Simulation summary

a-SiO₂ surface at a coverage of 4.1 OH/nm², band of the symmetric Hf-O stretch of OH bonded to Hf (mixed with the motion of the slab's own bonds; one mode per cell) at the reacting site before the step O-H* + O-Hf(OH)3* → (O)2Hf(OH)2* + H2O (earlier: HfCl4 binds at O-H and loses Cl as HCl, then H2O replaces the grafted group's Cl with OH, releasing HCl (three times)), A_cell = 1.5 nm² by GGA-PBEsol (remark: one small patch, and a learned potential made the glass) -> mean bond distance of the stretching bonds 1.925 Å
uncovered (111) face of iridium, band of the antisymmetric C-H stretch of CH3 bonded to N (the 3rd highest in wavenumber of 3 such; 3 modes per cell) at the reacting site after the step Hf(NMe2)4 → Hf(NMe2)3* + NMe2*, A_cell = 1.0 nm² by GGA-PBEsol (remark: the product may have lower forms) -> mean bond distance of the stretching bonds 1.113 Å
aminated monoclinic HfO₂(001) with 3.8 bridging NH₂ and 3.8 bridging OH per square nanometre, band of the antisymmetric Hf-O stretch of OH bonded to two Hf (4 modes per cell), A_cell = 1.1 nm² by GGA-PBEsol -> mean bond distance of the stretching bonds 2.142 Å
otherwise hydrogen-terminated Si(110) surface, band of the Ge-H stretch of GeH2 bonded to Ge and Si (2 modes per cell) at the reacting site after the step Ge2H6(g) → Ge2H5* + H* (at two bonded surface atoms (bare Si and bare Si)), A_cell = 1.3 nm² by GGA-PBEsol (remark: the product may have lower forms) -> mean bond distance of the stretching bonds 1.540 Å
ruthenium(0001) carrying a quarter monolayer of oxygen in hcp hollows, (2×2), band of the Hf-N stretch of N bonded to two C, Hf and Ru (mixed with the skeletal bend at N bonded to two C, Hf and Ru; one mode per cell) at the reacting site after the step Hf(NMe2)4 → Hf(NMe2)3* + NMe2*, A_cell = 1.0 nm² by GGA-PBEsol (remark: the product may have lower forms) -> mean bond distance of the stretching bonds 2.132 Å
a-InGaZnO₄ surface at a coverage of 6.9 OH/nm², band of the Sn-O stretch of O bonded to Ga, In and Sn (mixed with the In-O stretch of O bonded to Ga, In and Sn; Ga-O stretch of O bonded to Ga, In and Sn; one mode per cell) at the reacting site after the step O-SnMe3* + H2O → O-SnMe2(OH)* + CH4 (earlier: SnMe4 binds at O-H and loses Me as CH4), A_cell = 1.2 nm² by r2SCAN+rVV10 (remark: one small patch, and a learned potential made the glass; the product may have lower forms) -> mean bond distance of the stretching bonds 2.034 Å, bond-parallel Cartesian force constant k∥ between the two bonded atoms 12.0 eV/Å², proportion of the band due to the named motion 26 %
(0001) surface of β-Si₃N₄ bearing 6.0 NH₂ and 6.0 NH per square nanometer, band of the antisymmetric N-C stretch of CH3 bonded to N (one mode per cell) at the reacting site after the step N-H* + SiMe2(NMe2)2 → N-SiMe2(NMe2)* + HNMe2, A_cell = 1.5 nm² by r2SCAN+rVV10 (remark: the product may have lower forms) -> mean bond distance of the stretching bonds 1.452 Å, bond-parallel Cartesian force constant k∥ between the two bonded atoms 20.7 eV/Å²